DFT results

Hf2TiN3 (P2/m) was studied in PET-OMAD-S (machine-learned potential), where its mean atomic volume equals 10.7 Å^3/atom.
Within PET-OMat-S (machine-learned potential), VNbO5 (No. 8) (-1.6% biaxial strain parallel to (001)) is found to have a strain energy E_s of 5.997 meV/atom and a direction-averaged in-plane stress σ_ip (positive for tension) of -4.215 GPa.